DFT results

With PBE0-D3(BJ)/SMD//B3LYP-D4, we obtain for the cleavage of the Si–Si bond in the Si cluster model Si(OH)3-SiH3 by HF in water (explicit solvation by 4 further H2O, 1 mol dm⁻³ etchant, by an associative mechanism) (remark: this method missed its lab check; the change with temperature is unreliable) a log₁₀(k_TST/s⁻¹) per bond (80 °C, [etchant] = 1 M) of 1.4.

Calculations on H3O⁺-mediated Si–Ge bond hydrolysis in SiH2(GeH3)–GeH3 (SiGe cluster model) in aqueous solution (direct reaction in 1 M etchant without forming an adduct, 3 extra explicit solvent waters) with PBE0-D3(BJ)/SMD//B3LYP-D4 (remark: this method missed its lab check; the change with temperature is unreliable; probably too high, as the hydronium must stay beside the bond; ωB97M-V's barriers for Ge and SiGe are far above those from measured etch rates) yield a log₁₀(k_TST/s⁻¹) per bond (80 °C, [etchant] = 1 M) of -12.9 and a log₁₀(k_TST/s⁻¹) per bond (160 °C, [etchant] = 1 M) of -10.0.

With r²SCAN-D4/SMD//B3LYP-D4, we obtain for the aqueous cleavage of the Si-O bond of Si(OH)2(O⁻)-OSiH3 (a cluster model of SiO2 in an alkali) by HF with H3O⁺ (reactants plus 3 explicit H2O, preformed etchant complex conc. 1 M, associative mechanism) (remark: this method missed its lab check; the change with temperature is unreliable) a log10 of the per-bond transition state theory rate in s⁻¹ at 80 °C with 1 M preformed etchant complex of 7.4.

With ωB97M-V/C-PCM//B3LYP-D4, we obtain for the aqueous-phase reaction of OH⁻ with the hydrogen-terminated Si10 cage that cleaves the SiF-Si bond at a corner representing the (111) surface (explicit solvation by 3 further H2O, 1 mol dm⁻³ etchant, by an associative mechanism) (remark: this method missed its lab check; the change with temperature is unreliable) a log₁₀(k_TST/s⁻¹) per bond (80 °C, [etchant] = 1 M) of 3.8.

With r²SCAN-D4/SMD//B3LYP-D4, we obtain for the aqueous cleavage of the Ge-H bond of GeH(GeH3)2-H (a cluster model of germanium) by OH⁻ (3 further explicit waters, etchant at 1 mol/L, direct path with no adduct) (remark: this method missed its lab check; the change with temperature is unreliable; rough, as its top isn't a saddle; ωB97M-V's barriers for Ge and SiGe are far above those from measured etch rates) a log₁₀(k_TST/s⁻¹) per bond (80 °C, [etchant] = 1 M) of -6.8.

With PBE0-D3(BJ)/SMD//B3LYP-D4, we obtain for the aqueous cleavage of the Sb-O bond of Sb(OH)2-OSb(OH)2 (a cluster model of the native oxide of a III-V compound of Sb) by HF with H3O⁺ (reactants plus 3 explicit H2O, preformed etchant complex conc. 1 M, associative mechanism) (remark: this method missed its lab check; the change with temperature is unreliable; rough, as its top isn't a saddle) a log10 of the per-bond transition state theory rate in s⁻¹ at 80 °C with 1 M preformed etchant complex of 8.6.

With DLPNO-CCSD(T)/CBS//B3LYP-D4 plus ωB97M-V/SMD solvation, we obtain for the aqueous cleavage of the Si-C bond of Si(OH)3-CH2NH2 (a cluster model of a low-k film, as made or after a plasma) by acid hydrolysis with H3O⁺ (explicit solvation by 3 further H2O, 1 mol dm⁻³ etchant, by an associative mechanism) (remark: this method missed its lab check; the change with temperature is unreliable) a log₁₀(k_TST/s⁻¹) per bond (80 °C, [etchant] = 1 M) of -11.8 and a log₁₀(k_TST/s⁻¹) per bond (160 °C, [etchant] = 1 M) of -7.4.

Calculations on the oxidative attack of H2SO5 on the Si–Si bond of SiH2(SiH3)–SiH3 (a cluster representing silicon) in water (one-step oxidation by 1 molar preassociated etchant with 3 added explicit waters) with LC-ωPBE-D3(BJ)/SMD//B3LYP-D4 (remark: this method missed its lab check; the change with temperature is unreliable) yield a log10 of the per-bond transition state theory rate in s⁻¹ at 80 °C with 1 M preformed etchant complex of -11.3 and a log10 of the per-bond transition state theory rate in s⁻¹ at 130 °C with 1 M preformed etchant complex of -9.3.

Calculations on ethylenediamine-assisted hydrolysis of the Si–N bond in the silicon nitride cluster model Si(NH2)3-NHSiH3 in aqueous solution (explicit solvation by 3 further H2O, 1 mol dm⁻³ etchant, by an associative mechanism) with PBE0-D3(BJ)/SMD//B3LYP-D4 (remark: this method missed its lab check; the change with temperature is unreliable; probably overstates the barrier, as another protonated group would leave first; ωB97M-V's Si-N barriers are far below those from measured etch rates) yield a log₁₀(k_TST/s⁻¹) per bond (80 °C, [etchant] = 1 M) of 1.6.

With r²SCAN-D4/SMD//B3LYP-D4, we obtain for Ti–O bond cleavage in Ti(OH)3-OTi(OH)3 (a cluster model of TiO2) by H3PO4 in aqueous solution (3 additional explicit waters, etchant concentration 1 mol/L, via initial coordination of the entering group to the metal) (remark: this method missed its lab check; the change with temperature is unreliable; rough, as its top isn't a saddle; B3LYP-D4 and ωB97M-V disagree, so the saddle may be misplaced; the metal has fewer neighbors than in many solids, so may react far more easily than its film; the metal may hold too few waters; ωB97M-V's barriers on metals are below measured ones; forms with a further bridge, which can be much lower, were left out) a log₁₀(k_TST/s⁻¹) per bond (80 °C, [etchant] = 1 M) of 6.2 and a log₁₀(k_TST/s⁻¹) per bond (160 °C, [etchant] = 1 M) of 7.6.

With LC-ωPBE-D3(BJ)/SMD//B3LYP-D4, we obtain for neutral Si–O bond hydrolysis in Si(OH)3–OSi(OH)F2 (SiO2 cluster model) in water (extra explicit H2O: 3, medium: pure water, mechanism: associative) (remark: this method missed its lab check; the change with temperature is unreliable) a log10 of the reaction rate per bond in 1/s from the Eyring equation for pure water at 80 °C of 1.1 and a log10 of the reaction rate per bond in 1/s from the Eyring equation for pure water at 160 °C of 1.3.

With ωB97M-V/C-PCM//B3LYP-D4, we obtain for the cleavage of the Ge–H bond in the SiGe cluster model GeH(SiH3)F–H by HF in aqueous solution (explicit solvation by 3 further H2O, 1 mol dm⁻³ etchant, by an associative mechanism) (remark: this method missed its lab check; the change with temperature is unreliable; ωB97M-V's barriers for Ge and SiGe are far above those from measured etch rates) a log₁₀(k_TST/s⁻¹) per bond (80 °C, [etchant] = 1 M) of -7.9.